Computed values

| formula | space group | case | functional | remark | result | lab value |
|---|---|---|---|---|---|---|
| wurtzite InN | P63mc | C substituting for N, 25% C | DFT (PBEsol) | doubtful | net spin moment of the cell 0.122 μB; largest spin moment on one atom 0.047 μB | - |
| tetragonal LiAgCl2 | P4/mmm, #123 | - | PET-OMAD-S (machine-learned potential) | - | volume 19.1 Å³/atom | - |
| perovskite potassium zinc fluoride | - | - | r2SCAN meta-GGA | - | lattice constant a 4.050 Å | a = 4.06 Å (E2_1 (perovskite type)) |
| monoclinic PdPt3Ge2Si2 | Pm, #6 | - | PET-MAD-S 1.6 (machine-learned potential) | - | formation energy -0.54 eV/atom | - |
| tetragonal Al5As2Sb3 | I-4m2, #119 | (100) facet, 4.2-Å-thick slab | DFT (PBE) | - | ionization energy 5.03 eV | - |
| monoclinic YScInN3 | C2/m, #12 | - | r2SCAN meta-GGA | - | formation energy -1.34 eV/atom | - |
| Mo3Ge2Si4 | C2/m | (001) surface, 6.2 Å film | DFT (PBE) | - | mean distance to the nearest neighbour 2.578 Å; distance between the film's outermost nuclei 4.323 Å; shortest distance between two atoms 2.517 Å | - |
| InBP2 | R3m | Hg substituting for In, 1 in 7 | revPBE+D3(BJ) | - | density of states within about 0.4 eV of the Fermi level 0.150 states/eV per atom | - |
| orthorhombic RuIrO4 | Cmmm, #65 | (010) facet, 6.3-Å-thick slab | r2SCAN meta-GGA | - | density of states within about 0.2 eV of the Fermi level 0.588 states/eV per atom | - |
| Sc2InGaO6 | R3 | neutral Sc vacancy (site 1 of 2), 40-atom cell | r2SCAN meta-GGA | - | net spin moment of the cell 3 μB; largest spin moment on one atom 0.636 μB | - |
| L11 PtCo | - | - | DFT (PBEsol) | - | computed band gap 0.00 eV | PtCo (phase not stated): band gap 0 eV (metallic, no gap) |
| InGaSe2 | Cm | sheet, 2 layers | PBE+D3(BJ) | - | ionization energy 5.53 eV | - |
| rock-salt lead sulfide | - | - | DFT (PBEsol) | - | lattice constant a 5.903 Å; density 7.727 g/cm³; mean distance to the nearest neighbour 2.951 Å; shortest distance between two atoms 2.951 Å | a = 5.94 Å (300 K), density 7.6 g/cm³ (galena) |
| Janus SnSSe | - | two-dimensional (2D) nanosheet, thickness of 4 layers | PBE+D3(BJ) | - | cleavage energy 0.37 J/m2 | - |
| rhombohedral MgZnSe2 | R3m, #160 | (11-20) facet, 4.1-Å-thick slab | DFT (PBEsol) | - | ionization energy 6.11 eV | - |
| shandite Co3InSnS2 | - | Sb substitutional on Sn (Sb_{Sn}), 1 out of 4 | DFT-LDA | doubtful: the moment doesn't fit the electron count, so bands are partly filled on this k-mesh | net spin moment of the cell 0.791 μB; largest spin moment on one atom 0.077 μB | - |
| cubic palladium ditelluride | Pa-3, #205 | (001) facet, 6.8-Å-thick slab | DFT (PBEsol) | - | electron affinity 4.77 eV | - |
| rhombohedral Hf2AuAl3 | R-3m, #166 | neutral Hf-on-Al antisite (Hf_{Al}), supercell size: 24 atoms, reference: pure elements | DFT (PBE) | doubtful: it includes the strain energy of another functional's geometry | formation energy 1.77 eV | - |
| trigonal Mg3Au | P-3c1, #165 | (0001) facet, 4.3-Å-thick slab | DFT (PBE) | - | surface energy 0.77 J/m2 | - |
| trigonal ZrWN2 | P3, #143 | neutral N vacancy defect (Vac_{N}), supercell size: 36 atoms, reference: pure elements | MACE-MPA-0 (machine-learned potential) | - | formation energy 0.83 eV | - |
| wurtzite ZnO | P63mc | N substituting for O, 1 in 18 | r2SCAN meta-GGA | - | net spin moment of the cell 1 μB; largest spin moment on one atom 0.347 μB | - |
| ScAlN2 | P3m1 | (11-20) surface, 10.0 Å film | SCAN | - | electron affinity 1.86 eV | - |
| W2S5O | I4/mmm | - | PET-MAD-S 1.6 (machine-learned potential) | doubtful: the cell and its end members may not have kept one structure | energy of mixing from WO3 and WS3 in the Pm-3m structure 66.37 meV/atom | - |
| monoclinic RuPdGe2 | P21, #4 | (100) facet, 4.9-Å-thick slab | DFT (PBEsol) | doubtful: it includes the strain energy of another functional's geometry | surface energy 1.26 J/m2 | - |
| orthorhombic iron ditelluride | - | (001) facet, 9.6-Å-thick slab | optB88-vdW | doubtful: it includes the strain energy of another functional's geometry | surface energy 1.12 J/m2 | - |
| CdI2-type hafnium disulfide | - | two-dimensional (2D) nanosheet, thickness of 3 layers | PBE0@PBE | - | ionization energy 7.25 eV | - |
| hexagonal HfZrN2 | P-6m2, #187 | (11-20) facet, 4.7-Å-thick slab | DFT (PBE) | - | work function 3.61 eV | - |
| Pt2Y | Fd-3m | - | DFT (PBE) | doubtful | density of states within about 0.4 eV of the Fermi level 0.587 states/eV per atom | - |
| Nb2SC | Imm2 | - | DFT (PBE) | - | volume 13.5 Å³/atom | - |
| orthorhombic Ta2WCN2 | Amm2, #38 | - | PET-MAD-S 1.6 (machine-learned potential) | without LO-TO splitting | highest zone-center phonon frequency 617 cm-1 | - |
| monoclinic Si2Se3S | Cm, #8 | - | PBE+D3(BJ) | - | mean distance from Se to its 2 nearest neighbours 2.294 Å; mean distance from S to its 2 nearest neighbours 2.156 Å | - |
| beta-lithium phosphate | - | Na substitutional on Li (Na_{Li}) (site 1 of 2), 1 out of 12 | PET-OMat-S (machine-learned potential) | - | substitution energy 0.73 eV | - |